DFT results

Pt1 S3 Se1 Ti1 [P3m1], +0.8% biaxial strain in the (0001) plane
functional: r2SCAN+D3(BJ)
minimum optical phonon frequency ω<sub>min</sub> at the Γ point (imaginary modes negative): 34.81 1/cm

Ba1 Br1 N1 Sr1 [R3m]
functional: r²SCAN
minimum optical phonon frequency ω<sub>min</sub> at the Γ point (imaginary modes negative): 76.56 1/cm
directionally averaged lattice thermal conductivity κ<sub>L</sub> at room temperature: 2.892 W/m-K
300 K lattice thermal conductivity (LTC) transverse to the c axis: 3.307 W/m-K
c-axis lattice thermal conductivity at room temperature: 2.062 W/m-K
orientation-averaged phonon thermal conductivity at room temperature for isotopically pure material: 2.914 W/m-K

Al1 In1 N3 Sc1 [P3m1], at 4 GPa
functional: PBEsol
minimum optical phonon frequency ω<sub>min</sub> at the Γ point (imaginary modes negative): 137.4 1/cm
directionally averaged lattice thermal conductivity κ<sub>L</sub> at room temperature: 11.71 W/m-K
300 K lattice thermal conductivity (LTC) transverse to the c axis: 12.58 W/m-K
c-axis lattice thermal conductivity at room temperature: 9.978 W/m-K
orientation-averaged phonon thermal conductivity at room temperature for isotopically pure material: 11.72 W/m-K

V3S2 [I4/mmm]
functional: rev-vdW-DF2
minimum optical phonon frequency ω<sub>min</sub> at the Γ point (imaginary modes negative): 80.01 1/cm

Ga2SiTe [I-42d], -2% uniaxial strain along [001]
functional: r²SCAN
minimum optical phonon frequency ω<sub>min</sub> at the Γ point (imaginary modes negative): 64.19 1/cm

Ca1 Cu1 Ge2 Pt1 [I-4m2]
functional: SevenNet-0 (machine-learned potential)
minimum optical phonon frequency ω<sub>min</sub> at the Γ point (imaginary modes negative): -55.88 1/cm

Al4 Cd1 O8 Zn1 [F-43m]
functional: r²SCAN
minimum optical phonon frequency ω<sub>min</sub> at the Γ point (imaginary modes negative): 159.2 1/cm

tetragonal TlInTe<sub>2</sub>, at 6 GPa
functional: PBEsol
remark: doubtful: differences from other cells or methods may come from unequal k-meshes, smearings or other settings
minimum optical phonon frequency ω<sub>min</sub> at the Γ point (imaginary modes negative): 34.50 1/cm

In2C3N6 [C2/m], +1.5% uniaxial strain along [100]
functional: HSE06
minimum optical phonon frequency ω<sub>min</sub> at the Γ point (imaginary modes negative): -45.12 1/cm

CsRbPdF4 [Pmmm]
functional: r²SCAN
minimum optical phonon frequency ω<sub>min</sub> at the Γ point (imaginary modes negative): 59.91 1/cm

Co7 Cu1 [Fm-3m]
functional: r²SCAN
minimum optical phonon frequency ω<sub>min</sub> at the Γ point (imaginary modes negative): 127.9 1/cm

Hg2 Pb2 Te7 Zn3 [R3m], on the lattice of Cd2Hg2Zn3Te7
functional: r²SCAN
minimum optical phonon frequency ω<sub>min</sub> at the Γ point (imaginary modes negative): -26.48 1/cm

PoO2 [Fm-3m], +2% biaxial strain in the (001) plane
functional: PBEsol
minimum optical phonon frequency ω<sub>min</sub> at the Γ point (imaginary modes negative): 80.62 1/cm

Cl4 Fe1 Li1 [I-4]
functional: HSE06
remark: doubtful: it relaxed to a cell whose proportions differ from the given one's by over 8%
minimum optical phonon frequency ω<sub>min</sub> at the Γ point (imaginary modes negative): 44.25 1/cm

Pt3 Si2 Zr1 [P6/mmm]
functional: HISS
minimum optical phonon frequency ω<sub>min</sub> at the Γ point (imaginary modes negative): -83.87 1/cm

Cr1 Si2 [Fddd], +2% biaxial strain in the (001) plane
functional: HSE06
minimum optical phonon frequency ω<sub>min</sub> at the Γ point (imaginary modes negative): 185.9 1/cm

S2 Ta1 [R-3m], -2.4% uniaxial strain along [1-100]
functional: r2SCAN+D3(BJ)
minimum optical phonon frequency ω<sub>min</sub> at the Γ point (imaginary modes negative): 225.6 1/cm

Br4 Mn1 Rb2 [I4/mmm]
functional: PBEsol
remark: not the ground state
minimum optical phonon frequency ω<sub>min</sub> at the Γ point (imaginary modes negative): 39.42 1/cm

Pt2SeS [Fmmm], -1.5% uniaxial strain along [100]
functional: r²SCAN
minimum optical phonon frequency ω<sub>min</sub> at the Γ point (imaginary modes negative): 75.70 1/cm

F6 In1 Zn1 [R-3], +3.6% shear strain between [0001] and [1-100]
functional: HSE06
minimum optical phonon frequency ω<sub>min</sub> at the Γ point (imaginary modes negative): 38.27 1/cm

Au1 Cs1 H2 [R-3m]
functional: PBEsol
remark: doubtful: it relaxed to a cell whose proportions differ from the given one's by over 8%
minimum optical phonon frequency ω<sub>min</sub> at the Γ point (imaginary modes negative): 38.00 1/cm
⟨ε<sub>∞</sub>⟩: 2.943
directionally averaged long-wavelength refractive index: 1.716
birefringence (n<sub>e</sub> − n<sub>o</sub>): 0.088

Bi1 In1 Ni1 [P6<sub>3</sub>mc]
functional: PBEsol
minimum optical phonon frequency ω<sub>min</sub> at the Γ point (imaginary modes negative): 51.87 1/cm

Hf1 Si1 Ti1 [P4/nmm]
functional: PBEsol
minimum optical phonon frequency ω<sub>min</sub> at the Γ point (imaginary modes negative): 108.3 1/cm

As1 Bi2 Ca4 Cd2 Sb1 [Cm]
functional: PBEsol
minimum optical phonon frequency ω<sub>min</sub> at the Γ point (imaginary modes negative): 40.45 1/cm